Computed values

When a free-standing rock-salt (Fm-3m) MgO(110) slab with 10 cation layers (2×2 cell, with 7 H2O taken up on each face per 50 Å² cell) is calculated with PBEsol on r²SCAN+rVV10 geometries (remark: not checked against measurements), the energy relative to the bulk rock salt (Fm-3m) phase and free H2O at 0 K is -172.5 meV per cation.